Simulation summary

When an O atom (in C6H19GaHfN3O2; bonded to Ga and Hf) of the adsorbed product of the step Ga-O-H* + Hf(NMe2)4 → Ga-O-Hf(NMe2)3* + HNMe2 (earlier: GaMe3 binds at O-H and loses Me as CH4, then H2O replaces the grafted group's Me with OH, releasing CH4 (twice)) on hydroxylated α-cristobalite SiO2(101) (single silanols, 4.9 OH/nm²) (coverage 0.61 per nm²) is calculated with PBEsol ΔSCF on r2SCAN+rVV10 geometries (remark: not checked against measurements; the product may have lower forms), the core-level O 1s binding-energy shift (relative to O bonded to 2 H in gaseous H2O) is -3.76 eV.
We ran r2SCAN ΔSCF on the magnesium-aluminum pair (Mg_Zn–Al_Zn) in IGZO (InGaZnO4) in P2/m, #10 (Ga and Zn ordered in rows, charge +1, atom: O with 1 Al at 1.79 Å, 1 Ga at 1.92 Å and 1 Mg at 2.00 Å, 1.8 Å from the defect) (remark: such values missed their lab check) and found that its core-level O 1s binding-energy shift (relative to the same site in the perfect crystal) is 0.60 eV, its core-level O 1s binding-energy shift (relative to the mean over O's sites in the perfect crystal) is 0.68 eV, its initial-state part of the O 1s shift (relative to the same site in the perfect crystal) is 0.17 eV and its final-state (screening) part of the O 1s shift (relative to the same site in the perfect crystal) is 0.43 eV.
When an O atom (neighbours Ga at 1.92 Å (which has 5 O), In at 2.05 Å (5 O), In at 2.12 Å (6 O)) in non-crystalline In–Ga–Zn oxide with [In]:[Ga]:[Zn] = 2:2:1 (defect-free, quenched sample 4) is calculated with r2SCAN ΔSCF (remark: not checked against measurements; a learned potential made the glass), the core-level O 1s binding-energy shift (relative to its element's mean in the defect-free film) is -0.56 eV.
We ran r2SCAN ΔSCF on an O atom (neighbours Zn at 1.99 Å (which has 4 O), In at 2.09 Å (6 O), In at 2.10 Å (6 O), Zn at 2.11 Å (3 O); 2.53 Å from the defect) at interstitial H (charge -1; as H on metal; nearest metals Zn at 1.6 Å, Zn at 1.9 Å, Zn at 2.6 Å, Ga at 2.8 Å and Zn at 3.2 Å) in non-crystalline In–Ga–Zn oxide with [In]:[Ga]:[Zn] = 1:1:2 (remark: not checked against measurements; a learned potential made the glass; usually not the lowest form at this charge; without the cell's charged background, about 0.2 eV higher per unit of positive charge) and found that its core-level O 1s binding-energy shift (relative to its element's mean in the defect-free film) is -0.23 eV.
We ran LAK ΔSCF on r2SCAN geometries on an O atom (of a hydroxyl; neighbours Ga at 1.92 Å (which has 5 O), Ga at 2.04 Å (5 O), In at 2.55 Å (6 O); H at 0.991 Å; 0.99 Å from the defect) at interstitial H (charge -1; as a hydroxyl; nearest metals Ga at 2.4 Å, Ga at 2.5 Å, In at 2.6 Å, Ga at 2.7 Å and In at 2.9 Å) in non-crystalline In–Ga–Zn oxide with [In]:[Ga]:[Zn] = 1:4:1 (remark: a learned potential made the glass; metals trap two of the electrons, and in HSE06 such forms are almost never as stable as charge +1; includes a lasting rearrangement of the glass; without the cell's charged background, about 0.2 eV higher per unit of positive charge) and found that its core-level O 1s binding-energy shift (relative to its element's mean in the defect-free film) is 1.50 eV.
When an O atom (bonded to N) of intact adsorbed N2O on amorphous HfO2 with 6.7 OH per nm² (coverage 0.84 per nm²) is calculated with r2SCAN ΔSCF on r2SCAN+rVV10 geometries (remark: not checked against measurements; one small patch, and a learned potential made the glass; less sure, as electrons probably drifted into a level that the hole pulls down), the core-level O 1s binding-energy shift (relative to O bonded to N in gaseous N2O) is -1.63 eV and the final-state (screening) part of the O 1s shift (relative to O bonded to N in gaseous N2O) is -1.91 eV.
We ran HSE06 ΔSCF on r2SCAN geometries on an oxygen vacancy defect in rutile titanium dioxide in P42/mnm, #136 (charge +2, atom: O with 3 Ti at 1.78 to 1.98 Å, 4.0 Å from the defect) (remark: such values missed their lab check) and found that its core-level O 1s binding-energy shift (relative to the perfect crystal) is 0.66 eV.
When Ge on Zr's site next to interstitial O in monoclinic ZrO2 in P21/c (charge +2, on the O site with 3 Zr at 2.05 to 2.16 Å, atom: O with 1 O at 1.49 Å and 3 Zr at 2.31 to 2.74 Å, part of the defect) is calculated with r2SCAN ΔSCF (remark: such values missed their lab check), the core-level O 1s binding-energy shift (relative to the mean over O's sites in the perfect crystal) is 2.35 eV, the initial-state part of the O 1s shift (relative to the mean over O's sites in the perfect crystal) is 2.34 eV and the final-state (screening) part of the O 1s shift (relative to the mean over O's sites in the perfect crystal) is 0.01 eV.
When an O atom (of a hydroxyl; neighbours Zn at 2.16 Å (which has 4 O), In at 2.31 Å (6 O), In at 2.34 Å (6 O); H at 0.980 Å; 0.98 Å from the defect) at interstitial H (charge -1; as a hydroxyl; nearest metals Zn at 2.5 Å, In at 2.6 Å, In at 2.6 Å, In at 3.0 Å and In at 3.3 Å) in non-crystalline In–Ga–Zn oxide with [In]:[Ga]:[Zn] = 10:1:1 is calculated with HSE06 ΔSCF on r2SCAN geometries (remark: a learned potential made the glass; it may ionize in a larger cell; metals trap two of the electrons, and in HSE06 such forms are almost never as stable as charge +1; without the cell's charged background, about 0.2 eV higher per unit of positive charge), the core-level O 1s binding-energy shift (relative to its element's mean in the defect-free film) is 1.35 eV.
When an O atom (in C8H10O2Ru; bonded to C, and to Ru of the surface; one of 2 alike) of the adsorbed product of the step Ru(dmbd)(CO)3 → Ru(dmbd)(CO)2* + CO* (dmbd = 2,3-dimethylbutadiene) on (0001) face of ruthenium with 25% of its hcp hollows filled by oxygen in a 2×2 superstructure (coverage 0.99 per nm²) is calculated with r2SCAN ΔSCF on r2SCAN+rVV10 geometries (remark: not checked against measurements; the product may have lower forms), the core-level O 1s binding-energy shift (relative to O bonded to C in gaseous Ru(dmbd)(CO)3, after adding the adsorbate-free surface's work function) is -2.94 eV, the initial-state part of the O 1s shift (relative to O bonded to C in gaseous Ru(dmbd)(CO)3, after adding the adsorbate-free surface's work function) is 0.04 eV and the final-state (screening) part of the O 1s shift (relative to O bonded to C in gaseous Ru(dmbd)(CO)3, after adding the adsorbate-free surface's work function) is -2.98 eV.
When an O atom (bonded to 1 Al at 1.87 Å, 2 Hf at 2.08 to 2.56 Å and 1 Ti at 2.08 Å; bonded to the added Al; 2.0 Å into the monoclinic HfO2(010) from the electrode's outer plane) at Al on N's site (2.4 Å into the monoclinic HfO2(010) from the electrode's outer plane) in a stack of monoclinic HfO2(010) between TiN(001) electrodes with 3.7 more O per nm² is calculated with r2SCAN ΔSCF (remark: atoms' shifts narrowly missed their lab check; one small model of the interface; includes a wider rearrangement of the stack; atoms move off their sites), the core-level O 1s binding-energy shift (relative to the same atom without the defect) is 0.85 eV.
We ran PBEsol ΔSCF on r2SCAN geometries on tin replacing hafnium in zircon-type hafnium silicate (charge -2, atom: O with 1 Si at 1.60 Å, 1 Hf at 2.10 Å and 1 Sn at 2.31 Å, 2.3 Å from the defect) (remark: such values missed their lab check) and found that its core-level O 1s binding-energy shift (relative to the perfect crystal) is -1.29 eV.
We ran HSE06 ΔSCF on r2SCAN geometries on the O atom (of those within 4 Å) whose 1s level changes most at an O vacancy holding one H (charge -1; with two electrons trapped on metals) in amorphous In-Ga-Zn oxide (In:Ga:Zn = 4:2:3) (remark: not checked against measurements; a learned potential made the glass; without the cell's charged background, about 0.2 eV higher per unit of positive charge; most sites may ionize in a larger cell; some sites include a lasting rearrangement of the glass; most sites are probably less stable than at charge +1) and found that its core-level O 1s binding-energy shift (relative to its element's mean in the defect-free film, mean over 15 sites) is -0.59 eV, its core-level O 1s binding-energy shift (relative to its element's mean in the defect-free film, lowest of 15 sites) is -1.75 eV and its core-level O 1s binding-energy shift (relative to its element's mean in the defect-free film, highest of 15 sites) is 0.59 eV.
We ran HSE06 ΔSCF on r2SCAN geometries on an O atom (of a hydroxyl; neighbours Zn at 1.92 Å (which has 4 O), Zn at 2.05 Å (3 O); H at 0.982 Å; 0.98 Å from the defect) at interstitial H (charge -1; as a hydroxyl; nearest metals Zn at 2.5 Å, Zn at 2.5 Å, Zn at 2.6 Å, Zn at 2.8 Å and Zn at 3.0 Å) in non-crystalline In–Ga–Zn oxide with [In]:[Ga]:[Zn] = 1:3:6 (remark: a learned potential made the glass; it may ionize in a larger cell; metals trap two of the electrons, and in HSE06 such forms are almost never as stable as charge +1; without the cell's charged background, about 0.2 eV higher per unit of positive charge) and found that its core-level O 1s binding-energy shift (relative to its element's mean in the defect-free film) is -0.16 eV.
We ran r2SCAN ΔSCF on an O atom (neighbours Zn at 1.92 Å (which has 4 O), Zn at 1.95 Å (4 O), In at 2.15 Å (6 O), Ga at 2.19 Å (5 O); 3.09 Å from the defect) at an O vacancy holding one H (charge +1; as H on metal; the missing O was bonded to 1 Ga and 2 Zn; nearest metals Ga at 1.9 Å, Zn at 2.0 Å, Zn at 2.8 Å, Zn at 3.0 Å and Zn at 3.3 Å) in non-crystalline In–Ga–Zn oxide with [In]:[Ga]:[Zn] = 2:1:1 (remark: not checked against measurements; a learned potential made the glass; without the cell's charged background, about 0.2 eV higher per unit of positive charge) and found that its core-level O 1s binding-energy shift (relative to its element's mean in the defect-free film) is -0.17 eV.
We ran r2SCAN ΔSCF on F on O's site next to In on Sn's site in rutile SnO2 in P42/mnm (charge 0, atom: O with 2 Sn at 2.02 to 2.04 Å and 1 In at 2.14 Å, 2.1 Å from the defect) (remark: such values missed their lab check) and found that its core-level O 1s binding-energy shift (relative to the perfect crystal) is -0.45 eV, its initial-state part of the O 1s shift (relative to the perfect crystal) is -0.46 eV and its final-state (screening) part of the O 1s shift (relative to the perfect crystal) is 0.01 eV.